First-principles data

1. AlSiO3 (P-31m, no. 162): DFT (r2SCAN) volume 10.7 Å³ per atom